Simulation summary

## wurtzite AlN co-doped with Mg (8.33% of cation sites) and Ti (8.33% of cation sites), (0001) film at +1% biaxial strain, one quasi-random Al40Mg4Ti4N48 cell
r2SCAN+rVV10 results
(Z*_11 + Z*_22)/2 of Al, mean, with axis 3 along c: 2.58 e
mean Z*_∥(Al), parallel to c: 2.75 e
(Z*_11 + Z*_22)/2 of Mg, mean, with axis 3 along c: 1.82 e
mean Z*_∥(Mg), parallel to c: 2.13 e
(Z*_11 + Z*_22)/2 of Ti, mean, with axis 3 along c: 3.40 e
mean Z*_∥(Ti), parallel to c: 3.90 e

## In-substituted wurtzite Al0.83Sc0.17N (2.08% cation-site substitution), stress-free, one quasi-random Al39Sc8InN48 cell
r2SCAN+rVV10 results
(Z*_11 + Z*_22)/2 of Al, mean, with axis 3 along c: 2.58 e
mean Z*_∥(Al), parallel to c: 2.73 e
(Z*_11 + Z*_22)/2 of In, mean, with axis 3 along c: 2.62 e
mean Z*_∥(In), parallel to c: 2.73 e
(Z*_11 + Z*_22)/2 of Sc, mean, with axis 3 along c: 2.97 e
mean Z*_∥(Sc), parallel to c: 3.19 e

## monoclinic (P21/c) Hf0.5Zr0.5O2 with Al on 12.5% of the cation sites and compensating vacancies on 3.12% of the O sites, clamped to the polar phase's (111) plane at 0% biaxial strain, in its own lowest orientation, one quasi-random Hf14Zr14Al4O62 cell
r2SCAN+rVV10 results
remark: the monoclinic phase is strongly distorted
average dynamical charge of Al, Born (transverse): 3.35 e
average dynamical charge of Hf, Born (transverse): 5.11 e
average dynamical charge of Zr, Born (transverse): 5.15 e
average dynamical charge of O, Born (transverse): -2.53 e

## wurtzite Al0.67Sc0.33N with Zn on 4.17% of the cation sites and Ti on 4.17% of the cation sites, stress-free, one quasi-random Al28Sc16Ti2Zn2N48 cell
r2SCAN+rVV10 results
(Z*_11 + Z*_22)/2 of Al, mean, with axis 3 along c: 2.68 e
mean Z*_∥(Al), parallel to c: 2.80 e
(Z*_11 + Z*_22)/2 of Sc, mean, with axis 3 along c: 3.01 e
mean Z*_∥(Sc), parallel to c: 3.28 e
(Z*_11 + Z*_22)/2 of Ti, mean, with axis 3 along c: 3.49 e
mean Z*_∥(Ti), parallel to c: 4.18 e

## wurtzite AlN co-doped with Mg (8.33% of cation sites) and Si (8.33% of cation sites), (0001) film at -2% biaxial strain, one quasi-random Al40Mg4Si4N48 cell
r2SCAN+rVV10 results
(Z*_11 + Z*_22)/2 of Al, mean, with axis 3 along c: 2.53 e
mean Z*_∥(Al), parallel to c: 2.67 e
(Z*_11 + Z*_22)/2 of Mg, mean, with axis 3 along c: 1.81 e
mean Z*_∥(Mg), parallel to c: 1.93 e
(Z*_11 + Z*_22)/2 of Si, mean, with axis 3 along c: 3.09 e
mean Z*_∥(Si), parallel to c: 3.22 e

## monoclinic (P21/c) Hf0.5Zr0.5O2 with Al on 6.25% of the cation sites, Ce on 3.12% of the cation sites and compensating vacancies on 1.56% of the O sites, stress-free, one quasi-random Zr15Hf14Al2CeO63 cell
r2SCAN+rVV10 results
average dynamical charge of Al, Born (transverse): 3.39 e
average dynamical charge of Hf, Born (transverse): 5.15 e
average dynamical charge of Zr, Born (transverse): 5.23 e
average dynamical charge of Ce, Born (transverse): 5.48 e
average dynamical charge of O, Born (transverse): -2.58 e

## B-substituted wurtzite AlN (2.08% cation-site substitution), stress-free, one quasi-random Al47BN48 cell
r2SCAN+rVV10 results
(Z*_11 + Z*_22)/2 of Al, mean, with axis 3 along c: 2.53 e
mean Z*_∥(Al), parallel to c: 2.69 e
(Z*_11 + Z*_22)/2 of B, mean, with axis 3 along c: 2.39 e
mean Z*_∥(B), parallel to c: 2.34 e
(Z*_11 + Z*_22)/2 of N, mean, with axis 3 along c: -2.53 e
mean Z*_∥(N), parallel to c: -2.68 e

## B-substituted wurtzite Al0.67Sc0.33N (2.08% cation-site substitution), stress-free, one quasi-random Al31Sc16BN48 cell
r2SCAN+rVV10 results
(Z*_11 + Z*_22)/2 of Al, mean, with axis 3 along c: 2.64 e
mean Z*_∥(Al), parallel to c: 2.79 e
(Z*_11 + Z*_22)/2 of Sc, mean, with axis 3 along c: 3.01 e
mean Z*_∥(Sc), parallel to c: 3.26 e
(Z*_11 + Z*_22)/2 of B, mean, with axis 3 along c: 2.28 e
mean Z*_∥(B), parallel to c: 2.73 e

## wurtzite AlN co-doped with Zn (8.33% of cation sites) and Zr (8.33% of cation sites), (0001) film at -3% biaxial strain, one quasi-random Al40Zn4Zr4N48 cell
r2SCAN+rVV10 results
(Z*_11 + Z*_22)/2 of Al, mean, with axis 3 along c: 2.57 e
mean Z*_∥(Al), parallel to c: 2.71 e
(Z*_11 + Z*_22)/2 of Zn, mean, with axis 3 along c: 1.71 e
mean Z*_∥(Zn), parallel to c: 1.97 e
(Z*_11 + Z*_22)/2 of Zr, mean, with axis 3 along c: 3.90 e
mean Z*_∥(Zr), parallel to c: 4.34 e

## wurtzite-type AlN with Y substituting 8.33% of the cations in c-axis-oriented columns, stress-free, Al44Y4N48 cell
r2SCAN+rVV10 results
(Z*_11 + Z*_22)/2 of Al, mean, with axis 3 along c: 2.56 e
mean Z*_∥(Al), parallel to c: 2.65 e
(Z*_11 + Z*_22)/2 of Y, mean, with axis 3 along c: 3.31 e
mean Z*_∥(Y), parallel to c: 3.52 e
(Z*_11 + Z*_22)/2 of N, mean, with axis 3 along c: -2.62 e
mean Z*_∥(N), parallel to c: -2.72 e

## La-substituted wurtzite AlN (16.7% cation-site substitution), (0001) film at +1% biaxial strain, one quasi-random Al40La8N48 cell
r2SCAN+rVV10 results
(Z*_11 + Z*_22)/2 of Al, mean, with axis 3 along c: 2.61 e
mean Z*_∥(Al), parallel to c: 2.72 e
(Z*_11 + Z*_22)/2 of La, mean, with axis 3 along c: 3.80 e
mean Z*_∥(La), parallel to c: 3.98 e
(Z*_11 + Z*_22)/2 of N, mean, with axis 3 along c: -2.80 e
mean Z*_∥(N), parallel to c: -2.93 e

## Hf0.5Zr0.5O2 in the polar orthorhombic Pca2_1 structure with Al replacing 12.5% and Ce replacing 6.25% of the cations, charge-balanced by vacancies on 3.12% of the O sites, stress-free, one quasi-random Hf13Zr13Al4Ce2O62 cell
r2SCAN+rVV10 results
average dynamical charge of Al, Born (transverse): 3.37 e
average dynamical charge of Hf, Born (transverse): 5.15 e
average dynamical charge of Zr, Born (transverse): 5.28 e
average dynamical charge of Ce, Born (transverse): 5.37 e
average dynamical charge of O, Born (transverse): -2.58 e